Calculated properties

TaNbN2 (#187) by DFT (PBEsol) → mean atomic volume 10.4 Å3/atom
Ru2Al3 (#139) by MACE-MPA-0 (machine-learned potential) → mean atomic volume 13.8 Å3/atom
Ca6Ge2SO (C2/m) by DFT (PBEsol) → mean atomic volume 23.7 Å3/atom
Sn2GeSe6 (#12) by r²SCAN+D3(BJ) → mean atomic volume 25.1 Å3/atom
Ni2GeSi (#26) by DFT (PBEsol) → mean atomic volume 12.5 Å3/atom
CdZnSe2 (P3m1) by MACE-MPA-0 (machine-learned potential) → mean atomic volume 26.9 Å3/atom
Al3As2Sb (#119) by DFT (r2SCAN) → mean atomic volume 25.0 Å3/atom
Cd4Te3S (#215) by CHGNet 0.3.0+D3(BJ) (machine-learned potential) → mean atomic volume 32.1 Å3/atom